{"formula": "MgSiAs2O8", "sg": "Amm2", "case": "-1% uniaxial strain along [010]", "xc": "DFT-r2SCAN", "strain energy [meV per atom]": 1.204, "applied uniaxial stress (σ > 0 for tension) [GPa]": -3.107}
{"formula": "Sc2InGaSe6", "sg": "R3", "case": "-1% biaxial strain in the (0001) plane", "xc": "SevenNet-0 (machine-learned potential)", "strain energy [meV per atom]": 1.334, "⟨σ_∥⟩ (tension positive) [GPa]": -0.881}
{"formula": "rhombohedral NbCuO3", "sg": "R-3c", "case": "biaxially strained by -2% in the (0001) plane", "xc": "SevenNet-l3i5+D3(BJ) (machine-learned potential)", "strain energy [meV per atom]": 8.306, "⟨σ_∥⟩ (tension positive) [GPa]": -6.003}
{"formula": "monoclinic GaAl2In2Y3N8", "sg": "Cm", "case": "-2.4% uniaxial deformation along [100]", "xc": "PET-OMAD-S (machine-learned potential)", "strain energy [meV per atom]": 6.061, "applied uniaxial stress (σ > 0 for tension) [GPa]": -6.833}
{"formula": "GaAlN2", "sg": "R3m", "case": "+0.75% uniaxial strain along [11-20]", "xc": "SevenNet-0+D3(BJ) (machine-learned potential)", "strain energy [meV per atom]": 0.463, "applied uniaxial stress (σ > 0 for tension) [GPa]": 1.860}
{"formula": "wurtzite indium mononitride", "sg": "P63mc", "case": "-1.5% uniaxial deformation along [0001]", "xc": "PET-OMat-S (machine-learned potential)", "strain energy [meV per atom]": 1.905, "applied uniaxial stress (σ > 0 for tension) [GPa]": -2.472}
{"formula": "monoclinic NiPd4Pt3Si8", "sg": "Pm", "case": "-3% uniaxial deformation along [100]", "xc": "MACE-MPA-0 (machine-learned potential)", "strain energy [meV per atom]": 8.233, "applied uniaxial stress (σ > 0 for tension) [GPa]": -6.186}
{"formula": "Co6PtNi", "sg": "P-6m2", "case": "+1.6% uniaxial strain along [0001], other dimensions held", "xc": "SevenNet-l3i5 (machine-learned potential)", "strain energy [meV per atom]": 3.370, "applied uniaxial stress (σ > 0 for tension) [GPa]": 5.753}
{"formula": "rhombohedral Al4IrPt3", "sg": "R3", "case": "uniaxial ε_[0001] = +2%, ε_⊥ = 0", "xc": "PET-MAD-S 1.6 (machine-learned potential)", "strain energy [meV per atom]": 5.012, "applied uniaxial stress (σ > 0 for tension) [GPa]": 5.395}
{"formula": "SnSiGeAs4", "sg": "P2", "case": "-1.5% biaxial strain in the (001) plane", "xc": "SevenNet-l3i5+D3(BJ) (machine-learned potential)", "strain energy [meV per atom]": 2.468, "⟨σ_∥⟩ (tension positive) [GPa]": -1.106}
{"formula": "plumbous oxide", "case": "two-dimensional (2D) nanosheet, biaxial strain ε_∥ = +1%", "xc": "SevenNet-0 (machine-learned potential)", "strain energy [meV per atom]": 1.373, "mean in-plane stress (σ_xx + σ_yy)/2 (negative in compression) [N/m]": 0.521}
{"formula": "orthorhombic ditantalum pentoxide", "sg": "Pmm2", "case": "-1% uniaxial deformation along [100]", "xc": "MACE-MPA-0 (machine-learned potential)", "remark": "doubtful", "strain energy [meV per atom]": 2.580, "applied uniaxial stress (σ > 0 for tension) [GPa]": -5.910}
{"formula": "orthorhombic NbTa6C7", "sg": "Immm", "case": "+2% biaxial strain parallel to (010), zero out-of-plane strain", "xc": "DFT-r2SCAN", "remark": "doubtful", "strain energy [meV per atom]": 23.20}
{"formula": "monoclinic AlIn2P2As", "sg": "Cm", "case": "+1% uniaxial deformation along [010]", "xc": "DFT (LDA)", "strain energy [meV per atom]": 0.723, "applied uniaxial stress (σ > 0 for tension) [GPa]": 0.953}
{"formula": "fluorite-type CoSi2", "sg": "Fm-3m", "case": "+1.6% biaxial strain in the (001) plane", "xc": "GFN1-xTB (tight binding)", "strain energy [meV per atom]": 3.595, "⟨σ_∥⟩ (tension positive) [GPa]": 2.594}
{"formula": "Rb2FBr", "sg": "P4/mbm", "case": "+1% uniaxial strain along [100], other dimensions held", "xc": "WC", "strain energy [meV per atom]": 0.261, "applied uniaxial stress (σ > 0 for tension) [GPa]": 0.287}
{"formula": "CdZn2O3", "sg": "Cm", "case": "+3% uniaxial strain along [100], other dimensions held", "xc": "DFT-PBEsol", "remark": "doubtful", "strain energy [meV per atom]": 5.665}
{"formula": "trigonal Bi3TeSe2", "sg": "P-3m1", "case": "biaxially strained by -1.5% in the (0001) plane", "xc": "PBE+D3(BJ)", "strain energy [meV per atom]": 3.341, "⟨σ_∥⟩ (tension positive) [GPa]": -1.121}
{"formula": "tetragonal AlScN2", "sg": "P4/mmm", "case": "biaxially strained by +0.8% in the (110) plane", "xc": "MACE-MPA-0 (machine-learned potential)", "strain energy [meV per atom]": 1.630, "⟨σ_∥⟩ (tension positive) [GPa]": 3.132}
{"formula": "orthorhombic tridymite (SiO2)", "sg": "C2221", "case": "-3% uniaxial strain along [010]", "xc": "DFT-PBE", "strain energy [meV per atom]": 2.794, "applied uniaxial stress (σ > 0 for tension) [GPa]": -1.783}
{"formula": "BiSb3Te6", "case": "two-dimensional (2D) nanosheet, biaxial strain ε_∥ = +1.5%", "xc": "PET-OMat-S (machine-learned potential)", "strain energy [meV per atom]": 3.005, "mean in-plane stress (σ_xx + σ_yy)/2 (negative in compression) [N/m]": 0.942}
{"formula": "orthorhombic Ge5Si", "sg": "Imm2", "case": "biaxially strained by +0.5% in the (001) plane", "xc": "optB88-vdW", "strain energy [meV per atom]": 0.364, "⟨σ_∥⟩ (tension positive) [GPa]": 0.545}
{"formula": "hexagonal molybdenum mononitride", "sg": "P63/mmc", "case": "biaxially strained by +0.8% in the (10-10) plane", "xc": "PET-OMat-S (machine-learned potential)", "strain energy [meV per atom]": 2.946, "⟨σ_∥⟩ (tension positive) [GPa]": 5.651}
{"formula": "cubic CsPbBr3", "sg": "Pm-3m", "case": "+1.5% biaxial strain in the (001) plane, other dimensions held", "xc": "DFT (LDA)", "remark": "doubtful", "strain energy [meV per atom]": 3.335}